Q: What does HSE give for LaAgCu2F8 (space group C2) (remark: doubtful: the cells may be in different spin or electronic states, so their differences needn't come from the stated change)?
A: The calculated maximum gap around the Fermi energy is 3.587 eV.

Q: What does HSE give for neutral nitrogen at an interstitial site (N_i) in tetragonal Ta3W (space group P4/mmm, no. 123) (32-atom cell, W-rich) (remark: doubtful: it includes the strain energy of another functional's geometry)?
A: The formation enthalpy is -2.3 eV.

Q: What does GGA-PBEsol give for orthorhombic BeZn3Se2S2 (space group Cmm2, no. 35)?
A: The directional harmonic mean hole mass ⟨1/m_h*⟩⁻¹ is 0.399 m_e, the shear modulus (VRH average) is 36.39 GPa, the VRH Young's modulus is 93.99 GPa, the max. Γ phonon freq. (computed cell) is 484.9 cm-1, the enthalpy of mixing ΔH_mix from the P-43m end members BeZn3Se4 and BeZn3S4 is 10.51 meV atom⁻¹ and the Poisson's ratio (Voigt–Reuss–Hill average) is 0.291.

Task: estimate the r²SCAN result for rhodium incorporated on the germanium sublattice (Rh_Ge) in argutite (germanium dioxide) (1 in 16).
Answer: a-axis length 4.415 Å, lattice constant c 2.888 Å, doped-site bond distance d_avg, averaged over the 6 nearest neighbours 1.956 Å and ΔV_atom/V_atom 0.824 %

Task: estimate the PET-OMat-S (machine-learned potential) result for a monoclinic Mn2Pd3Au6(001) slab (space group C2/m, no. 12) (9.8 Å film).
Answer: specific surface energy 1.3 J/m²

Task: estimate the SCAN+rVV10 result for a neutral arsenic monovacancy (V_As) (site 2 of 5) in monoclinic ordered Ga0.75Al0.25P0.375As0.625 (space group Pm, no. 6) (32-atom cell) (remark: doubtful).
Answer: total magnetic moment per cell 0.481 Bohr magnetons and highest spin magnetic moment among all atomic sites 0.099 Bohr magnetons

Task: estimate the WC+SOC result for a cubic RhIn2(111) slab (space group Fm-3m, no. 225) (14.5 Å film) (remark: doubtful).
Answer: density of electronic states g(E) within roughly 0.2 eV on either side of the Fermi level 0.606 states/eV per atom

Task: estimate the r²SCAN result for the (100) surface of Mg6AuZn (space group I4/mmm) (6.8 Å film).
Answer: average distance from each atom to its closest neighbor 2.847 Å, film thickness (nucleus to nucleus) 4.816 Å and shortest interatomic distance 2.691 Å

Task: estimate the GGA-PBEsol result for a tetragonal ThZn4(100) slab (space group I4/mmm, no. 139) (6.3 Å film).
Answer: specific surface energy 1.5 J/m²

Task: estimate the HSE result for a neutral nitrogen monovacancy (V_N) (site 2 of 4) in monoclinic Hf4Zr3N7 (space group C2/m, no. 12) (42-atom cell, from the pure elements) (remark: doubtful: it includes the strain energy of another functional's geometry).
Answer: formation enthalpy 3.3 eV

Task: estimate the SCAN+rVV10 result for a neutral barium monovacancy (V_Ba) (9-fold site) in trigonal Ba3Mg2Cu2Sb4 (space group P-3m1, no. 164) (44-atom cell, from the pure elements) (remark: doubtful: it includes the strain energy of another functional's geometry).
Answer: formation enthalpy 4.3 eV

Q: What does HSE give for a monoclinic PtTe5(100) slab (space group P2/m, no. 10) (10.2 Å film)?
A: The density of electronic states g(E) within roughly 0.2 eV on either side of the Fermi level is 0.472 states/eV per atom.

Q: What does GAM give for a monoclinic Ag6ZnGa5(010) slab (space group C2/m, no. 12) (13.1 Å film)?
A: The workfunction is 4.1 eV.

Task: estimate the r²SCAN result for cobalt incorporated on the magnesium sublattice (Co_Mg) in cubic magnesium peroxide (1 in 16) (remark: doubtful: two programs disagree under PBEsol).
Answer: total magnetic moment per cell 3 Bohr magnetons and highest spin magnetic moment among all atomic sites 2.609 Bohr magnetons

Task: estimate the GGA-PBEsol result for a hexagonal Y3CoAl3Sn2(10-10) slab (space group P-62m, no. 189) (6.2 Å film).
Answer: calculated band gap 0.0 eV

Q: What does HSE give for monoclinic sodium tellurite (Na2TeO3) (space group P2_1/c, no. 14)?
A: The calculated maximum gap around the Fermi energy is 4.539 eV and the calculated gap between the highest occupied and lowest unoccupied levels is 4.539 eV.

Q: What does BEEF-vdW give for vanadium incorporated on the titanium sublattice in hexagonal ScTiNi (space group P-62m, no. 189) (1 in 9)?
A: The density of electronic states g(E) within roughly 0.4 eV on either side of the Fermi level is 0.998 states/eV per atom, the near-E_F spin polarization is 0.70 %, the total magnetic moment per cell is 0.861 Bohr magnetons and the highest spin magnetic moment among all atomic sites is 0.809 Bohr magnetons.

Q: What does HSEsol+SOC give for the (010) surface of K4ThO4 (space group C2/m) (5.6 Å film)?
A: The calculated band gap is 1.5 eV.

Q: What does HSE give for monoclinic TiSbP3 (space group Pm, no. 6) (remark: doubtful: the cell and its end members may not have kept one structure)?
A: The enthalpy of mixing ΔH_mix from the Cmmm end members TiP4 and TiSb4 is 57.25 meV atom⁻¹.

Q: What does r²SCAN give for rhombohedral Pt2Cu3Al2 (space group R3m, no. 160)?
A: The atomic volume is 14 A^3/atom.

Task: estimate the DFT-LDA result for orthorhombic ordered CdSe0.5Te0.5 (space group Pmc2_1, no. 26).
Answer: calculated maximum gap around the Fermi energy 0.303 eV and calculated gap between the highest occupied and lowest unoccupied levels 0.303 eV

Q: What does HSE give for aluminum incorporated on the zinc sublattice (Al_Zn) (6-fold site) in triclinic ZrNiZn3 (space group P-1, no. 2) (1 in 18)?
A: The density of electronic states g(E) within roughly 0.4 eV on either side of the Fermi level is 0.422 states/eV per atom.

Task: estimate the MS0 result for a neutral sulfur monovacancy (V_S) in hexagonal Zr4InC2S (space group P-6m2, no. 187) (32-atom cell, from the pure elements) (remark: doubtful: it includes the strain energy of another functional's geometry).
Answer: formation enthalpy 4.2 eV

Task: estimate the GGA-PBEsol result for zinc incorporated on the silicon sublattice (Zn_Si) (3-fold site) in trigonal Yb3Si5 (space group P31m, no. 157) (1 in 15).
Answer: density of electronic states g(E) within roughly 0.4 eV on either side of the Fermi level 3.216 states/eV per atom

Q: What does GGA-PBEsol give for tetragonal Y3ScAg2 (space group P4/mmm, no. 123)?
A: The minimum optical phonon frequency ω_min at the Γ point (imaginary modes negative) is 64.08 cm-1.

Task: estimate the vdW-DF-cx result for a neutral indium-on-gallium antisite (In_Ga) (site 1 of 2) in trigonal In2GaSe2S (space group P3m1, no. 156) (36-atom cell, from the pure elements) (remark: doubtful: it includes the strain energy of another functional's geometry).
Answer: formation enthalpy 0.1 eV

Q: What does MS1 give for rhombohedral Sc3Rh4Ga (space group R-3m, no. 166)?
A: The density of electronic states g(E) within roughly 0.4 eV on either side of the Fermi level is 0.268 states/eV per atom.

Q: What does r²SCAN give for a neutral zirconium-on-strontium antisite (Zr_Sr) in monoclinic Sr2Ag2ZrS5 (space group C2/m, no. 12) (30-atom cell, from the pure elements)?
A: The formation enthalpy is 2.4 eV.

Task: estimate the DD-r2SCANH result for hexagonal InGaO3 (space group P6_3/mmc, no. 194).
Answer: calculated maximum gap around the Fermi energy 4.362 eV and calculated gap between the highest occupied and lowest unoccupied levels 4.362 eV
In the lab, InGaO3 (β-Ga2O3 type, C2/m) shows a band gap of 3.3 eV (approximate).

Q: What does GGA-PBEsol give for Pb substituting for Si in high-pressure clinoenstatite (MgSiO3) (space group C2/c) (12.5% Pb) (remark: doubtful)?
A: The calculated maximum gap around the Fermi energy is 2.438 eV.
Experiment gives undoped MgSiO3 (enstatite, Pbca) a band gap of 8.8 eV (300 K, normal-incidence specular reflectance).

Q: What does GGA-PBEsol give for a tetragonal Mg3RhCu2(110) slab (space group P4/mmm, no. 123) (6.6 Å film)?
A: The specific surface energy is 1.3 J/m².

Task: estimate the HSE result for a monoclinic NbRh(001) slab (space group P2/m, no. 10) (4.5 Å film).
Answer: workfunction 4.5 eV